First-principles data

Within DFT-r2SCAN, TeO3 (space group P6322, no. 182) is found to have an rms vibrational amplitude of tellurium in the c direction at 298 K of 0.045 Å, an rms displacement of Te perpendicular to c at 298 K of 0.049 Å, an rms vibrational amplitude of oxygen in the c direction at 298 K of 0.073 Å and an rms displacement of O perpendicular to c at 298 K of 0.069 Å.

Within r²SCAN with spin–orbit coupling, Fe5YB2 (space group Immm, no. 71) is found to have a magnetic anisotropy constant K of 0.074 MJ/m³, a MCA energy of 0.0087 meV per magnetic atom, an anisotropy field of 0.14 T, a magnetic hardness parameter √(K/(μ₀M_s²)) of 0.23 and a theoretical limit of the magnetic energy product (BH)_max of 131 kJ/m³.

Au4Ca3Sr (space group P4/mmm, no. 123) was studied in DFT-r2SCAN, where its Au-site V_zz equals 3.93 ×10²¹ V/m², its (V_xx − V_yy)/V_zz at the Au site equals 0.58, its modulus of the gold nuclear quadrupole coupling e²Qq/h equals 51.9 MHz and its highest NQR transition frequency for Au equals 27.4 MHz.

Within HSE06 with spin–orbit coupling, holes in alpha-AgSbS2 (space group C2/c) is found to have a S at carrier concentration 1e+18 cm⁻³ and T = 900 K of 782 μV K⁻¹, a S at carrier concentration 1e+19 cm⁻³ and T = 900 K of 584 μV K⁻¹, a S at carrier concentration 1e+20 cm⁻³ and T = 900 K of 386 μV K⁻¹ and a S at carrier concentration 1e+21 cm⁻³ and T = 900 K of 188 μV K⁻¹.

Within r²SCAN with spin–orbit coupling, Pt5Ni (space group Cmmm, no. 65) is found to have an orbital contribution to the Ni magnetic moment with spins oriented along [−0.08 1 0] of 0.019 Bohr magnetons and an orbital contribution to the Ni magnetic moment with spins oriented along [1 0.01 0] of 0.020 Bohr magnetons.

Within DFT-r2SCAN, IrLaBa3O6 (space group R-3c, no. 167) is found to have an Ir-site V_zz of 5.46 ×10²¹ V/m², a (V_xx − V_yy)/V_zz at the Ir site of 0.00, a modulus of the iridium nuclear quadrupole coupling e²Qq/h of 108 MHz and a highest NQR transition frequency for Ir of 53.8 MHz.

a CaF2(111)/Bi2Te3(0001) stack was studied in r²SCAN+rVV10 with HSE06 band edges, where its barrier height for holes going from CaF2 to Bi2Te3 equals -4.45 eV and its barrier height for electrons going from Bi2Te3 to CaF2 equals 4.96 eV.

Within r²SCAN with spin–orbit coupling, Ba2MnSi2O7 (space group P-421m) is found to have a magnetic anisotropy constant K of 0.0013 MJ/m³ and a MCA energy of 0.0015 meV per magnetic atom.

H_i in Ga2Ca5Sb6 (space group Pbam, no. 55) was studied in DD-RSH-CAM, where its (0/1-) charge transition level above the VBM equals 0.02 eV and its (0/1-) charge transition level below the CBM equals 0.32 eV.

Within HSE06 with spin–orbit coupling, p-type conduction in P2S7 (space group P-1, no. 2) is found to have a max. power factor/τ (T = 900 K) of 18 ×10¹⁰ W/(m K² s).

Within r²SCAN with HSE06 band edges, Hg_i in CdHgO2 (space group C2/m, no. 12) (remark: further charges may be stable; The perfect crystal gains by a distortion that a defect or a carrier set off in another calculation, so it is probably unstable at 0 K, and these numbers are for the undistorted form) is found to have a zero-phonon line energy E_ZPL for capture of a hole by the defect with charge 0 of 1.30 eV, a d_FC (hole capture, initial charge state 0) of 0.25 eV, an avg. phonon energy (h⁺ capture at q = 0) of 35 meV, a vertical emission energy for radiative hole capture by the 0 state of 1.05 eV and an emission bandwidth at 300 K for hole capture by a center of charge 0 of 0.29 eV.

Gd_Cd in ZnCdTe2 (space group P3m1, no. 156) was studied in r²SCAN+rVV10 with HSE06 band edges (remark: 4f levels left out), where its (1+/0) charge transition level above the VBM equals 1.67 eV and its (1+/0) charge transition level below the CBM equals 0.02 eV.

ZnCo3Sc4 (space group P4/mmm, no. 123) was studied in r²SCAN with spin–orbit coupling, where its magnetic anisotropy constant K equals -0.032 MJ/m³ and its MCA energy equals -0.0088 meV per magnetic atom.

P_Ga in a-In0.1429Ga0.1429Zn0.1429O0.5714 (mean over sites, Fermi level at the valence band's top, against black P and α-Ga) was studied in DFT-r2SCAN (remark: the same calculation in HSE06 failed its lab check; a learned potential made the glass; only 3 of 6 sites gave a value), where its formation energy of the defect with charge 0 equals 0.00 eV.

Within r²SCAN with spin–orbit coupling, CuY3SiS7 (space group P63, no. 173) is found to have an intrinsic conductivity normalised by the relaxation time τ at 900 K of 2.3e-05 ×10¹⁸ per Ω m s.

Within DFT-r2SCAN, In2AuMg5 (space group Pbam, no. 55) is found to have an Au-site V_zz of 8.28 ×10²¹ V/m², a (V_xx − V_yy)/V_zz at the Au site of 0.56, a modulus of the gold nuclear quadrupole coupling e²Qq/h of 109 MHz and a highest NQR transition frequency for Au of 57.5 MHz.

Within r²SCAN with HSE06 band edges, Mn_Mg in MgNH (space group P6/m, no. 175) (site 6j at 0.07 0.43 0, in equilibrium with the phases into which the crystal would decompose) is found to have a formation energy (charge +3, Fermi level at VBM) of -0.63 eV, a formation energy (charge +2, Fermi level at VBM) of -0.99 eV, a formation energy (charge +1, Fermi level at VBM) of -0.42 eV and a formation energy (charge 0, Fermi level at VBM) of 1.10 eV.

Within r²SCAN with spin–orbit coupling, C12H2AgBr2N4 (space group P-1, no. 2) (remark: The undoped crystal's own electrons and holes change the coefficient by 10 μV/K or more up to 10¹⁸ per cm³ at 300 K, up to 10²⁰ at 600 K and up to 10²⁰ at 900 K, and the second set's often at heavier doping and lower temperature too. Those values hang on the gap, and on giving electrons and holes the same relaxation time. r2SCAN usually makes a gap too narrow. HSE06 gives these bands a gap of 0.55 eV) is found to have an undoped thermopower at 300 K with ∇T along the direction of best electrical conduction of 6 μV K⁻¹.

Ag2TeSe2S (space group Cc, no. 9) was studied in r²SCAN+rVV10, where its root-mean-square displacement of Ag along one axis at 298 K equals 0.181 Å, its root-mean-square displacement of Te along one axis at 298 K equals 0.125 Å, its root-mean-square displacement of Se along one axis at 298 K equals 0.134 Å and its root-mean-square displacement of S along one axis at 298 K equals 0.144 Å.

Within r²SCAN with spin–orbit coupling, Cu2Mn2Sr3As4 (space group P-3m1, no. 164) is found to have an orbital contribution to the Mn magnetic moment with spins oriented along the c axis of 0.006 Bohr magnetons and a manganese orbital moment m_orb for S ∥ a of 0.015 Bohr magnetons.

Within r²SCAN+rVV10, SnGeSe4 (space group P-42c, no. 112) is found to have a F_vib including zero-point energy at 200 K of -5 meV/atom.

NiRhO2 (space group R-3m) was studied in DFT-r2SCAN, where its asymptotic Curie temperature equals -332 K.

Within r²SCAN with spin–orbit coupling, Rh2RuCr (space group Pmm2, no. 25) is found to have a magnetic anisotropy constant K of 0.38 MJ/m³ and a MCA energy of 0.13 meV per magnetic atom.

Within DFT-r2SCAN, InAu3Pd3 (space group R-3m, no. 166) is found to have an Au-site V_zz of 17.4 ×10²¹ V/m² and a (V_xx − V_yy)/V_zz at the Au site of 0.13.